According to DFT (PBEsol), the (110) surface of L10 NiCu (P4/mmm) (10.5 Å film) has a surface energy of 2.26 J/m².
According to PET-OMat-S (machine-learned potential), a neutral vacancy on the selenium sublattice (VSe) in MoSSe (P-6m2, #187) (supercell size: 24 atoms, reference: pure elements) (remark: doubtful: it includes the strain energy of another functional's geometry) has a formation energy of 2.69 eV.
According to r2SCAN meta-GGA, monoclinic NaOH(0 1 0) (6.8 Å thick film) has an ionization potential of 4.40 eV.
According to PBE+D3(BJ), the (10-10) surface of PbCdS2 (R-3m) (4.6 Å film) (remark: doubtful: it includes the strain energy of another functional's geometry) has a surface energy of 0.55 J/m².